[r2SCAN] amorphous ternary oxide containing gallium and zinc in a mole ratio of 5 to 1, O atom (bonded to 2 Ga and 1 Zn at 1.82 to 2.09 Å), pristine, quenched model 6 (remark: such values missed their lab check; a learned potential made the glass): ¹⁷O C_Q = 5.81 MHz, EFG asymmetry parameter η = 0.25
[LAK on r2SCAN geometries] amorphous Ga-Zn oxide (Ga:Zn = 1:5), O atom (of a hydroxyl; neighbours Zn at 2.05 Å (which has 4 O), Zn at 2.13 Å (4 O), Zn at 2.47 Å (5 O); H at 0.965 Å; 0.97 Å from the defect) at interstitial H (charge -1; as a hydroxyl; nearest metals Zn at 2.4 Å, Zn at 2.6 Å, Zn at 2.7 Å, Zn at 2.7 Å and Zn at 2.7 Å) (remark: such values missed their lab check; a learned potential made the glass; metals trap two of the electrons, and in HSE06 such forms are almost never as stable as charge +1; includes a lasting rearrangement of the glass): ¹⁷O C_Q = -7.33 MHz, EFG asymmetry parameter η = 0.42
[HSE06 on r2SCAN geometries] amorphous ternary oxide containing indium and gallium in a mole ratio of 1 to 1, O atom (bonded to 3 In and 1 Ga; 2.71 Å from the defect) at an O vacancy holding one H (charge -1; as H on metal; the missing O was bonded to 1 In and 3 Ga; nearest metals In at 1.5 Å, Ga at 1.7 Å, Ga at 2.1 Å, Ga at 2.7 Å and Ga at 3.0 Å) (remark: such values missed their lab check; a learned potential made the glass; metals trap two of the electrons, and in HSE06 such forms are almost never as stable as charge +1; includes a lasting rearrangement of the glass): ¹⁷O C_Q = -1.39 MHz
[HSE06 on r2SCAN geometries] amorphous oxide with a metal composition of In:Ga:Zn = 3:2:1, O atom (bonded to 1 In, 1 Ga and 1 Zn at 1.79 to 2.06 Å), pristine, quenched model 7 (remark: such values missed their lab check; a learned potential made the glass): ¹⁷O C_Q = 5.25 MHz
[r2SCAN] amorphous ternary oxide containing indium and gallium in a mole ratio of 1 to 5, O atom (bonded to 1 In and 2 Ga; 2.91 Å from the defect) at an O vacancy (charge +2; the missing O was bonded to 1 In and 2 Ga; nearest metals Ga at 2.1 Å, Ga at 2.4 Å, In at 2.5 Å, Ga at 3.6 Å and Ga at 3.6 Å) (remark: such values missed their lab check; a learned potential made the glass; includes a lasting rearrangement of the glass): ¹⁷O C_Q = 4.26 MHz, EFG asymmetry parameter η = 0.35
[r2SCAN] amorphous oxide with a metal composition of In:Ga:Zn = 1:1:4, O atom (bonded to 1 In, 1 Ga and 2 Zn; 2.93 Å from the defect) at interstitial H (charge +1; as a hydroxyl; nearest metals Zn at 2.3 Å, Ga at 2.4 Å, Zn at 2.5 Å, Ga at 2.6 Å and Zn at 3.1 Å) (remark: such values missed their lab check; a learned potential made the glass; includes a lasting rearrangement of the glass): ¹⁷O C_Q = 1.91 MHz, EFG asymmetry parameter η = 0.35
[LAK on r2SCAN geometries] amorphous oxide with a metal composition of In:Ga:Zn = 1:4:1, O atom (bonded to 3 Ga; 3.99 Å from the defect) at an O vacancy (charge +2; the missing O was bonded to 1 In, 1 Ga and 1 Zn; nearest metals Zn at 2.2 Å, In at 2.4 Å, Ga at 2.7 Å, Ga at 3.2 Å and Ga at 3.8 Å) (remark: such values missed their lab check; a learned potential made the glass): ¹⁷O C_Q = 4.54 MHz
[r2SCAN] amorphous ternary oxide containing indium and zinc in a mole ratio of 5 to 1, O atom (bonded to 3 In; 2.67 Å from the defect) at interstitial H (charge -1; as H on metal; nearest metals In at 1.7 Å, In at 1.8 Å, In at 2.7 Å, Zn at 3.4 Å and Zn at 3.6 Å) (remark: such values missed their lab check; a learned potential made the glass; usually not the lowest form at this charge): ¹⁷O C_Q = 5.50 MHz, EFG asymmetry parameter η = 0.49
[HSE06 on r2SCAN geometries] amorphous ternary oxide containing gallium and zinc in a mole ratio of 1 to 2, O atom (bonded to 1 Ga and 3 Zn at 1.88 to 2.07 Å), pristine, quenched model 7 (remark: such values missed their lab check; a learned potential made the glass): ¹⁷O C_Q = -2.53 MHz
[LAK on r2SCAN geometries] amorphous ternary oxide containing gallium and zinc in a mole ratio of 2 to 1, O atom (bonded to 3 Ga and 1 Zn; to 3 Ga without the defect; 2.80 Å from the defect) at an O vacancy (charge +2; the missing O was bonded to 2 Ga and 1 Zn; nearest metals Ga at 1.9 Å, Ga at 2.0 Å, Zn at 2.0 Å, Zn at 3.2 Å and Ga at 3.3 Å) (remark: such values missed their lab check; a learned potential made the glass; includes a lasting rearrangement of the glass; the sign means little, as η is near 1): ¹⁷O C_Q = 2.54 MHz
[LAK on r2SCAN geometries] amorphous ternary oxide containing indium and zinc in a mole ratio of 1 to 5, O atom (bonded to 4 Zn; 3.06 Å from the defect) at an O vacancy holding one H (charge -1; as H on metal; the missing O was bonded to 2 In and 2 Zn; nearest metals Zn at 1.8 Å, In at 2.3 Å, In at 2.4 Å, Zn at 2.7 Å and Zn at 3.6 Å) (remark: such values missed their lab check; a learned potential made the glass; it may ionize in a larger cell; metals trap two of the electrons, and in HSE06 such forms are almost never as stable as charge +1): ¹⁷O C_Q = -2.22 MHz
[r2SCAN] amorphous ternary oxide containing indium and gallium in a mole ratio of 3 to 1, O atom (bonded to 4 In; 3.23 Å from the defect) at an O vacancy with one H 3.2 Å away (charge -1; as H on metal; the missing O was bonded to 4 In; the metals nearest to the vacant site are In at 1.8 Å, In at 1.8 Å, In at 2.4 Å, In at 3.8 Å and In at 3.8 Å) (remark: such values missed their lab check; a learned potential made the glass; metals trap two of the electrons, and in HSE06 such forms are almost never as stable as charge +1; the sign means little, as η is near 1): ¹⁷O C_Q = -2.21 MHz, EFG asymmetry parameter η = 0.95
[HSE06 on r2SCAN geometries] amorphous ternary oxide containing gallium and zinc in a mole ratio of 1 to 1, O atom (bonded to 2 Ga and 1 Zn; 3.36 Å from the defect) at an O vacancy (charge 0; the missing O was bonded to 4 Zn; nearest metals Zn at 1.8 Å, Zn at 1.8 Å, Zn at 1.9 Å, Zn at 3.0 Å and Ga at 3.3 Å) (remark: such values missed their lab check; a learned potential made the glass): ¹⁷O C_Q = 4.83 MHz
[r2SCAN] amorphous oxide with a metal composition of In:Ga:Zn = 10:1:1, O atom (bonded to 4 In; 2.89 Å from the defect) at an O vacancy (charge 0; the missing O was bonded to 2 In and 1 Ga; nearest metals Ga at 1.5 Å, In at 1.6 Å, In at 2.3 Å, In at 3.2 Å and In at 3.5 Å) (remark: such values missed their lab check; a learned potential made the glass): ¹⁷O C_Q = -1.99 MHz, EFG asymmetry parameter η = 0.88
[LAK on r2SCAN geometries] amorphous InGaZnO4 of low density (5.53 g/cm³), O atom (bonded to 1 Ga and 2 Zn; 3.72 Å from the defect) at an O vacancy with one H 3.2 Å away (charge -1; as H on metal; the missing O was bonded to 3 In and 1 Ga; the metals nearest to the vacant site are Zn at 1.4 Å, In at 1.8 Å, In at 2.3 Å, Ga at 3.0 Å and Ga at 3.5 Å) (remark: such values missed their lab check; a learned potential made the glass; metals trap two of the electrons, and in HSE06 such forms are almost never as stable as charge +1; includes a lasting rearrangement of the glass): ¹⁷O C_Q = 5.03 MHz
[HSE06 on r2SCAN geometries] amorphous ternary oxide containing indium and zinc in a mole ratio of 1 to 2, O atom (bonded to 4 Zn; 3.46 Å from the defect) at an O vacancy (charge 0; the missing O was bonded to 2 In and 1 Zn; nearest metals In at 1.6 Å, Zn at 1.6 Å, In at 2.1 Å, Zn at 2.9 Å and Zn at 3.2 Å) (remark: such values missed their lab check; a learned potential made the glass): ¹⁷O C_Q = 2.10 MHz
[LAK on r2SCAN geometries] amorphous ternary oxide containing indium and gallium in a mole ratio of 2 to 1, O atom (neighbours In at 2.15 Å (which has 5 O), In at 2.21 Å (5 O), In at 2.22 Å (5 O), In at 2.38 Å (6 O); 2.33 Å from the defect) at an O vacancy (charge 0; the missing O was bonded to 2 In and 1 Ga; nearest metals Ga at 1.6 Å, In at 2.0 Å, In at 2.6 Å, In at 3.1 Å and In at 3.4 Å) (remark: such values missed their lab check; a learned potential made the glass): ¹⁷O C_Q = 2.20 MHz, EFG asymmetry parameter η = 0.78
[LAK on r2SCAN geometries] amorphous Ga2O3, O atom (bonded to 3 Ga; 2.76 Å from the defect) at an O vacancy holding one H (charge -1; as H on metal; the missing O was bonded to 3 Ga; nearest metals Ga at 1.7 Å, Ga at 1.9 Å, Ga at 2.1 Å, Ga at 3.1 Å and Ga at 3.3 Å) (remark: such values missed their lab check; a learned potential made the glass; metals trap two of the electrons; includes a lasting rearrangement of the glass): ¹⁷O C_Q = 4.06 MHz
[LAK on r2SCAN geometries] amorphous oxide with a metal composition of In:Ga:Zn = 5:1:6, O atom (bonded to 1 In, 1 Ga and 1 Zn; 1.85 Å from the defect) at interstitial H (charge +1; as a hydroxyl; nearest metals Ga at 2.6 Å, In at 2.7 Å, In at 2.8 Å, In at 2.9 Å and Zn at 3.3 Å) (remark: such values missed their lab check; a learned potential made the glass): ¹⁷O C_Q = 3.11 MHz
[r2SCAN] amorphous oxide with a metal composition of In:Ga:Zn = 4:1:1, O atom (bonded to 2 In and 2 Zn at 1.96 to 2.24 Å), pristine, quenched model 6 (remark: such values missed their lab check; a learned potential made the glass): ¹⁷O C_Q = -1.02 MHz, EFG asymmetry parameter η = 0.69
[LAK on r2SCAN geometries] amorphous oxide with a metal composition of In:Ga:Zn = 1:3:6, O atom (bonded to 1 Ga and 2 Zn; to 1 Ga and 3 Zn without the defect; 3.41 Å from the defect) at interstitial H (charge +1; as a hydroxyl; nearest metals Zn at 2.4 Å, Zn at 2.4 Å, Zn at 2.6 Å, Ga at 2.8 Å and Zn at 2.8 Å) (remark: such values missed their lab check; a learned potential made the glass; includes a lasting rearrangement of the glass; the sign means little, as η is near 1): ¹⁷O C_Q = 4.46 MHz
[r2SCAN] amorphous ternary oxide containing indium and zinc in a mole ratio of 1 to 3, O atom (bonded to 2 In and 2 Zn at 1.96 to 2.20 Å), pristine, quenched model 5 (remark: such values missed their lab check; a learned potential made the glass; the sign means little, as η is near 1): ¹⁷O C_Q = 2.38 MHz, EFG asymmetry parameter η = 0.94
[r2SCAN] amorphous oxide with a metal composition of In:Ga:Zn = 3:1:1, O atom (bonded to 1 In and 3 Ga; 2.41 Å from the defect) at an O vacancy (charge +2; the missing O was bonded to 1 In and 2 Ga; nearest metals Ga at 2.1 Å, Ga at 2.2 Å, In at 2.8 Å, In at 3.4 Å and In at 3.5 Å) (remark: such values missed their lab check; a learned potential made the glass): ¹⁷O C_Q = -3.30 MHz, EFG asymmetry parameter η = 0.61
[r2SCAN] amorphous ternary oxide containing indium and zinc in a mole ratio of 2 to 1, O atom (bonded to 2 In and 2 Zn; 3.98 Å from the defect) at interstitial H (charge +1; as a hydroxyl; nearest metals Zn at 2.4 Å, Zn at 2.5 Å, Zn at 2.5 Å, In at 2.8 Å and Zn at 2.9 Å) (remark: such values missed their lab check; a learned potential made the glass): ¹⁷O C_Q = 2.15 MHz, EFG asymmetry parameter η = 0.46